Computed values

At the HSE12s level, the (100) facet of Mg4CuZn (#97) (16.4 Å thick film) (remark: doubtful) shows an average DOS within approximately ±0.2 eV of the Fermi level of 0.381 states/eV per atom.
According to PBEsol, the (11-20) surface of Nb2CN (P-6m2) (6.0 Å film) has an average DOS within approximately ±0.2 eV of the Fermi level of 0.656 states/eV per atom.
According to PBEsol, Mn2ZrSe4 (#2) has a volume per atom of 20.1 Å^3/atom.
According to PBEsol, the (010) facet of Pd8AuSn2 (#71) (10.8 Å thick film) has a surface energy γ of 1.63 J m-2.
At the PBEsol level, the (10-10) facet of TlNO2 (thallium nitrite) (#152) (6.4 Å thick film) shows an E_vac − E_VBM of 5.16 eV.
At the PBEsol level, Rh_i^{×} in Zr6RhSb2 (#157) (supercell size: 27 atoms, reference: pure elements) shows a defect formation enthalpy ΔHf of 1.53 eV.
According to rMS-RPBEl, the (010) surface of Ag2SnSSe2 (Cmc21) (7.2 Å film) has a computed energy band gap of 0.97 eV.
At the r2SCAN+rVV10 level, ordered Mn2Ga0.5Al2.5 (#12) shows an average DOS within approximately ±0.2 eV of the Fermi level of 0.438 states/eV per atom, a spin polarisation near the Fermi level of -21.34 % and a highest spin moment of any atom of 3.086 μ_B.
According to r2SCAN, Ti_Al^{×} in ScTiCu4Al2 (#70) (supercell size: 32 atoms, reference: pure elements) has a defect formation enthalpy ΔHf of 1.89 eV.
At the r2SCAN level, the (100) facet of MgLaY (#107) (7.5 Å thick film) shows a mean nearest-neighbour (NN) spacing of 3.283 Å, a separation of the film's two opposite outermost atomic planes of 5.760 Å and a shortest interatomic distance of 3.221 Å.
At the SOGGA level, Na substituting for Sc in rock-salt ScS (1 in 16) shows a substitutional energy of 0.98 eV.
At the HISS level, K2NiO2 (#139) shows a computed energy band gap of 4.76 eV.
At the SevenNet-0 (machine-learned potential) level, the (11-20) facet of ordered Mg2PtIn0.5Al0.5 (#187) (11.2 Å thick film) shows a surface energy γ of 0.78 J m-2.
According to LDA, the (11-20) surface of Cs2AgAuTe2 (P-6m2) (9.5 Å film) has an EA of 2.62 eV.
At the r2SCAN+rVV10+SOC level, Cs2TlSb (Imm2) (remark: doubtful: it includes the strain energy of another functional's geometry) shows a formation energy of -0.50 eV atom⁻¹.
At the PBEsol+DMFT level, Co2As (dicobalt arsenide) (#189) shows a max. long-lived d moment (PM state) of 0.518 μ_B and a largest equal-time local magnetic moment of any d shell of 1.476 μ_B.
According to r2SCAN, V_Lu^{×} in RbLuO2 (#194) (supercell of 32 atoms) has a computed width of the largest electronic gap close to EF of 3.774 eV and a computed electronic gap between occupied and empty levels of 0.000 eV.
At the r2SCAN level, the (001) facet of Ta2W3Si10 (#12) (10.2 Å thick film) shows a surface energy γ of 2.20 J m-2.
According to r2SCAN, a neutral Si vacancy in Cu3Si2 (R-3m) (35-atom cell, Si-rich) has a defect formation enthalpy ΔHf of -0.05 eV.
According to r2SCAN, ordered AlAs0.6Sb0.4 (#160) has a volume per atom of 25.4 Å^3/atom.
At the r2SCAN+SOC level, the (110) facet of Hf4MoPd3 (#123) (11.5 Å thick film) shows an E_vac − EF of 4.08 eV.
At the v2-sregTM level, the (110) facet of TiWN (#109) (8.9 Å thick film) shows an E_vac − EF of 3.69 eV.
At the r2SCAN level, the (100) facet of Pt4Pd3Sb (#139) (7.9 Å thick film) shows an E_vac − EF of 5.11 eV.
At the PBEsol level, the (100) facet of CoPd3Ni4 (#139) (7.4 Å thick film) shows a computed energy band gap of 0.00 eV.
According to HSE06, Sn3TeO4Br2 (Amm2) has an effective mass of electrons of 0.33 m_0.
According to rev-vdW-DF2, C substituting for B in CaB12Sn (Fm-3m) (1 in 48) has a computed electronic gap between occupied and empty levels of 0.000 eV.
According to HSE06, Co5GaBC (#44) (remark: doubtful: it relaxed to a cell whose proportions differ from the given one's by over 8%) has a computed energy band gap of 0.00 eV.
At the HSE06+D3(BJ) level, a 2D form of NbWSSe3 (#31) (N = 2 layers) shows an average DOS within approximately ±0.2 eV of the Fermi level of 0.318 states/eV per atom.
At the HSE06 level, the (010) facet of YScInN3 (#59) (4.7 Å thick film) shows a mean nearest-neighbour (NN) spacing of 2.242 Å, a separation of the film's two opposite outermost atomic planes of 2.581 Å and a shortest interatomic distance of 2.119 Å.
According to DD-PBE0, a neutral H vacancy (site 2 of 3) in LiH3NI (P21) (48-atom cell) has a computed electronic gap between occupied and empty levels of 4.622 eV, a total spin magnetic moment of the cell of 1 μ_B and a highest spin moment of any atom of 0.316 μ_B.
According to r2SCAN, Sc_Co^{×} in Sc5Co2Te (#69) (supercell of 32 atoms) has an average DOS within approximately ±0.4 eV of the Fermi level of 0.851 states/eV per atom.
At the PBEsol level, CrIr8 (#139) shows a computed energy band gap of 0.00 eV.